Calculated properties

Task: estimate the ωB97M-V/SMD//B3LYP-D4 with no outer waters and a literature proton hydration energy result for the aqueous equilibrium [SbCl2(OH)(H2O)] ⇌ [SbCl2(OH)2]⁻ + H⁺ (remark: this method missed its lab check; the method's mean absolute error on like measurements is 4.1 log units).
Answer: −log₁₀ Ka (T = 25 °C) 0.4 and standard reaction Gibbs energy at 25 °C 2.3 kJ/mol